Calculated properties

| crystal | space group | system | functional | remark | surface energy [J/m²] |
|---|---|---|---|---|---|
| gallium monoxide (GaO) | Immm | (010) slab, 9.9 Å film | SevenNet-l3i5 (machine-learned potential) | - | 0.31 |
| BeZn2Se2Te | P3m1 | (11-20) slab, 4.0 Å film | r2SCAN+D3(BJ) | - | 0.46 |
| Sc2Hf3N4 | P-3m1 | (10-10) slab, 8.3 Å film | HSE06 | doubtful: it includes the strain energy of another functional's geometry | 2.75 |
| Sc5ZrP6 | C2/m | (010) slab, 16.7 Å film | HSE06 | doubtful: it includes the strain energy of another functional's geometry | 1.61 |
| La4N2O3 | C2/m | (010) slab, 5.5 Å film | LDA | doubtful: it includes the strain energy of another functional's geometry | 1.38 |
| Mg2PdAl | P63/mmc | (0001) slab, 17.2 Å film | HSE06 | doubtful: it includes the strain energy of another functional's geometry | 0.84 |
| PdAu2In | I-4m2 | (100) slab, 8.2 Å film | HSE06 | doubtful: it includes the strain energy of another functional's geometry | 1.03 |
| Ga4AlP3Sb2 | Cm | (010) slab, 6.1 Å film | LDA | doubtful: it includes the strain energy of another functional's geometry | 0.83 |
| HfRu2Ge | Fm-3m | (110) slab, 8.8 Å film | SevenNet-0 (machine-learned potential) | - | 1.48 |
| uranium diarsenide (UAs2) | P4/nmm | (100) slab, 3.9 Å film | MACE-MPA-0 (machine-learned potential) | - | 1.02 |
| La2IrPd | Fm-3m | (110) slab, 10.1 Å film | PBEsol | - | 0.81 |
| Ba2AuP | R3m | (11-20) surface, 11.4 Å film | LDA | doubtful: it includes the strain energy of another functional's geometry | 0.44 |